First-principles data

PBEsol on HSE06 geometries run on Si, H_i-Se_Si associate, charge 0, spin 1/2, about C3v symmetry, nucleus: Si with 3 Si at 2.34 to 2.35 Å and 1 Se at 2.45 Å, with the most spin, mean of 3 alike (remark: the cell is far too small for this state; the isotropic part lacks core polarization) finished: ²⁹Si Fermi contact term = -15.4 MHz, ²⁹Si anisotropic hyperfine parameter b (with A∥ = a + 2b) = -6.39 MHz
TASK on r2SCAN geometries run on β-Ga2O3 (space group C2/m) doped with 1.6×10²¹ cm⁻³ Bi (4.17% substitution on the Ga sublattice), neutral dopants periodically arranged on C_s sites with 6-fold oxygen coordination, undoped lattice constants from r2SCAN, SOC omitted (remark: not checked against measurements) finished: calculated VBM-referenced mean energy of the in-gap impurity band (IB) = 1.46 eV, calculated E_bottom(in-gap impurity band) − E_V = 1.27 eV, calculated in-gap impurity band maximum above the valence band edge = 1.53 eV, filling factor of the impurity band within the energy gap = 100 %, Bi-projected weight of the in-gap impurity band = 28 %, degree of localisation of the in-gap impurity band on the atoms neighbouring Bi = 61 %
rev-vdW-DF2 run on reaction Ru(tmm)(CO)3* → Ru(tmm)(CO)2* + CO* on Ru(0001) precovered with 7.5 CO per nm², 1.59 nm² cell, tmm: trimethylenemethane (remark: an earlier saddle may be higher) finished: Ru–C distance in the transition state, breaking bond = 3.02 Å, modulus of the imaginary harmonic frequency of the transition structure on a rigid slab = 123 cm-1, net charge on the adsorbate at the saddle point (Bader partitioning) = -0.58 e, ZPVE correction to the forward barrier height = -0.04 eV
DFT-HSE06 run on tin substituting for gallium near the interface of amorphous Al2O3 on amorphous InGaZnO4, at a depth of 0.4 Å in amorphous InGaZnO4 from interface 2, 5-fold coordinated by O (remark: one site in one model; shallow levels aren't counted) finished: lowest-formation-energy charge state across the whole amorphous InGaZnO4 band gap = 1 e
optB86b-vdW on r2SCAN geometries run on NbC in Fm-3m, #225, vacancy-assisted cadmium migration, Nb-site species + V_Nb pair, chemical-potential range cut off by elemental precipitation or spontaneous vacancies, stability against other compounds not imposed (remark: the same calculation in r2SCAN missed its lab check; an upper bound; diffusion in real samples may be far faster) finished: Q with thermal equilibrium vacancies (Nb-rich limit) = 7.08 eV, Q with thermal equilibrium vacancies (C-rich limit) = 6.96 eV
optB88-vdW on rev-vdW-DF2 geometries run on hydroxylated monoclinic HfO2(-111) with terminal and bridging OH densities of 2.3 and 2.3 nm⁻² respectively, ordered monolayer of the silanetriol C12H28O3Si (O-H* + R-Si(OH)3 → O-Si(OH)2R* + H2O, R = dodecyl), 2.29 molecules per square nanometre, with 1 in the computational cell (remark: this kind of calculation missed its lab check; such changes were mostly too negative; the silanes aren't cross-linked; protons moved, so the layer isn't quite the equation's product; includes a rearrangement of the surface) finished: work function change upon coating (vacuum level shift, no band bending) = -1.33 eV
ωB97M-V/SMD//B3LYP-D4 run on second intermediate in the aqueous cleavage of the Si-N bond of Si(NH2)2F-N(SiH3)2 (a cluster model of silicon nitride) by HO2⁻ (keeping its O-O bond), 3 further explicit waters, etchant at 1 mol/L, associative path; at this point: adduct finished: Wiberg bond order between the central Si and the leaving N = 0.69, IAO charge on the central Si atom = 1.80 e, partial charge on the leaving nitrogen from intrinsic atomic orbital analysis = -1.34 e, Si-O Wiberg bond order (new bond) = 0.69
ωB97M-V//ωB97X-D3(BJ) run on the product complex of the gas-phase ligand exchange WCl6 + Al(N(CH3)2)3 → W(N(CH3)2)Cl5 + Al(N(CH3)2)2Cl, singlet (remark: not checked against measurements) finished: enthalpy change from the free reactants at 298 K = -176.2 kJ mol⁻¹
PBE0-D3(BJ) on r2SCAN+rVV10 geometries run on ZnSnO3 with an amorphous structure, reaction Sn-O + H2O → Sn-OH + H-O of one molecule with one Sn-O bond, site picked for a low product: 2.29 Å bond, attacked Sn coordinated by 6 O, leaving O coordinated by 2 Zn and 2 Sn at 97°, 102°, 133° to the bond (remark: a learned potential made the glass; the attacked bond doesn't fully break) finished: calculated gamma-point energy gap of the simulation cell at the TS geometry = 3.12 eV, calculated supercell band gap at Γ in the product state = 3.25 eV
ωB97M-V/SMD//B3LYP-D4 with no outer waters run on [NiCl(H2O)5]²⁺ dissolved in water, octahedral, spin multiplicity 2 (remark: spin-contaminated) finished: energy of the highest occupied molecular orbital = -11.561 eV, lowest unoccupied molecular orbital (LUMO) energy (state may be diffuse) = -4.264 eV, continuum-model energy of solvation = -938.9 kJ mol⁻¹, dipole moment about the center of mass = 6.12 D
r2SCAN+rVV10//rev-vdW-DF2 run on surface step H2* → 2 H* over Al-terminated Al3Ta(110) carrying 8.6 Cl per nm², slab cell with a surface area of 1.4 nm² (remark: the same calculation in rev-vdW-DF2 missed its lab check on clean surfaces' barriers; the layer has a lower arrangement that the search missed; the surface itself rearranges; may include a further rebuilding of the surface; the saddle is mainly another motion than the bond's breaking) finished: E_TS − E(gas-phase reactant) = 0.70 eV
r2SCAN-D4//ωB97X-D3(BJ) run on post-reaction complex of the silylation ZrF4 + SiH2Cl2 → Zr(SiHCl2)F3 + HF in the gas phase, singlet state (remark: not checked against measurements) finished: enthalpy change from the free reactants at 298 K = 157.4 kJ mol⁻¹
TASK on r2SCAN+rVV10 geometries run on a shorted capacitor of polar (Pca21) Hf0.5Zr0.5O2 (001) between Mo(110) electrodes, 8 cation planes thick, ordered alloy, bcc Mo strained to fit the film, abrupt single-domain model, polarization counted from cubic fluorite, with W in place of all the outermost cations and 1 O added for each outermost cation at its top interface (remark: not checked against measurements; such voltages were far off in lab checks, mostly with the wrong sign) finished: (φ_n^top − φ_n^bottom)/e at zero displacement field = 0.66 V
transition-state theory on r2SCAN+rVV10 run on a single Pt adatom on Al(111) under 3% of biaxial compression (remark: not checked against measurements; only a scale, as the barrier is under 3 kT) finished: per-path rate constant for hopping in the lowest-barrier direction at 250 °C = 1.9e+11 s⁻¹, per-path rate constant for hopping in the lowest-barrier direction at 400 °C = 3.3e+11 s⁻¹
LAK on r2SCAN geometries run on a-GaZnO (Ga:Zn = 1:1), O atom (bonded to 1 Ga and 2 Zn; 2.89 Å from the defect) at an O vacancy (charge 0; the missing O was bonded to 2 Ga and 1 Zn; nearest metals Ga at 1.6 Å, Zn at 1.7 Å, Ga at 2.8 Å, Zn at 3.0 Å and Ga at 3.2 Å) (remark: such values missed their lab check; a learned potential made the glass) finished: ¹⁷O QCC (C_Q) = 4.29 MHz
DFT-r2SCAN run on amorphous Ru50Zr50 with one added Zr atom, seeded in the largest open-volume sites and relaxed, site-averaged (remark: not checked against measurements; a learned potential made the glass; other atoms move most in some hops) finished: solution energy at the saddle point of the lowest-barrier hop, relative to bulk Zr = 1.21 eV